Within PET-OMAD-S (machine-learned potential), ordered Cs0.25K0.75Cl (space group Cmmm) (biaxially strained by +3% in the (010) plane) is found to have a ΔE vs. the undeformed cell of 7.008 meV/atom and a direction-averaged in-plane stress σ_ip (positive for tension) of 1.031 GPa.
Within vdW-DF2, AcSBr (space group P4/nmm) (-1.2% uniaxial strain along [001]) is found to have a ΔE vs. the undeformed cell of 1.136 meV/atom and a uniaxial stress σ (positive in tension) of -0.837 GPa.
Within PET-MAD-S 1.6+D3(BJ) (machine-learned potential), Bi3InS6 (bismuth indium sulfide) (space group R3m) (biaxially strained by +3% in the (0001) plane) is found to have a ΔE vs. the undeformed cell of 13.91 meV/atom and a direction-averaged in-plane stress σ_ip (positive for tension) of 2.949 GPa.
Within r2SCAN+SOC, ordered In0.25Ga0.75P0.75Sb0.25 (space group R3m) (biaxially strained by +0.5% in the (0001) plane) is found to have a ΔE vs. the undeformed cell of 0.570 meV/atom and a direction-averaged in-plane stress σ_ip (positive for tension) of 0.764 GPa.
tripotassium vanadate (space group I-42m) (biaxially strained by -1% in the (001) plane) was studied in DFT-r2SCAN, where its ΔE vs. the undeformed cell equals 0.422 meV/atom and its direction-averaged in-plane stress σ_ip (positive for tension) equals -0.340 GPa.
Within DFT (LDA), Pb3Sn2S4Se (space group R3m) (under biaxial strain of +1.6% in the (0001) plane, other dimensions fixed) is found to have a ΔE vs. the undeformed cell of 5.200 meV/atom and a direction-averaged in-plane stress σ_ip (positive for tension) of 2.030 GPa.
Sc2ZnSnO6 (space group R3) (+2% uniaxial strain along [0001]) was studied in DFT-r2SCAN, where its ΔE vs. the undeformed cell equals 2.730 meV/atom and its uniaxial stress σ (positive in tension) equals 3.793 GPa.
the Ru-Co-Ni-Al compound RuCoNiAl3 (space group P4mm) (biaxially strained by -1% in the (001) plane) was studied in PET-OMat-S (machine-learned potential), where its ΔE vs. the undeformed cell equals 2.202 meV/atom and its direction-averaged in-plane stress σ_ip (positive for tension) equals -2.834 GPa.
Within DFT-r2SCAN, Al2Se5 (aluminum selenide) (space group I4/m) (uniaxially strained by -1% along [100]) is found to have a ΔE vs. the undeformed cell of 0.397 meV/atom and a uniaxial stress σ (positive in tension) of -0.512 GPa.
ordered Ga0.5Al0.5N (space group Pmmn) (+4.5% shear, axes [010] and [001]) was studied in WC, where its ΔE vs. the undeformed cell equals 14.26 meV/atom and its shear stress component equals 11.38 GPa.
Within DFT-PBEsol, NaIrTe2 (sodium iridium telluride) (space group P63/mmc) (under biaxial strain of +1.5% in the (0001) plane, other dimensions fixed) is found to have a ΔE vs. the undeformed cell of 5.369 meV/atom and a direction-averaged in-plane stress σ_ip (positive for tension) of 2.167 GPa.
Within DFT-r2SCAN, ilmenite-type magnesium metagermanate (uniaxially strained by -0.5% along [0001]) is found to have a ΔE vs. the undeformed cell of 0.282 meV/atom and a uniaxial stress σ (positive in tension) of -1.465 GPa.